InNiSn in F-43m / r2SCAN / dimensionless electron–phonon coupling λ_el-ph: 0.268 / electronic mean free path at T = 300 K: 17.87 nm
AgInSiTe4 in I-4 / r2SCAN / D_calc: 5.557 g/cm³ / average nearest-neighbor distance ⟨d_NN⟩: 2.618 angstrom / cell length a: 6.182 angstrom / cell length c: 11.90 angstrom / first-shell ⟨d⟩ at the Te site: 2.536 angstrom
YTeH in P-6m2, -2.4% [0001] uniaxial strain / PBEsol / volume: 18.5 A^3/atom
PbCdSe2 in R3m, lattice parameters set to HgCdSe2 values / HISS+SOC / theoretical min. direct gap: 1.486 eV
InAl5N6 in R3 / PBEsol / incompressibility: 189 GPa
GaNbO4 in I-4 / DD-RSH-CAM / theoretical min. direct gap: 9.440 eV
BiRhI6 in C2, ε = -2.25% along [100], all other strain components zero / HSE06+D3(BJ) (remark: doubtful: the k-points may have missed a band edge, or a crossing of bands) / theoretical energy gap: 1.70 eV
Ni5Pb in R32 / PBEsol / D(E) averaged from about 0.2 eV below to about 0.2 eV above E_F: 1.414 states/eV per atom / electron spin polarization in an energy window around E_F: -22.45 % / largest local magnetic moment (spin contribution): 0.170 μB